Calculated properties

Calculations on MoGaAs (I4mm, tetragonal) ((110) biaxial strain, ε∥ = +1.6%, ε⊥ = 0) with r2SCAN yield a N(E) within ~0.2 eV of EF of 0.176 states/eV per atom and a mean Fermi speed of 3.656 10⁵ m/s.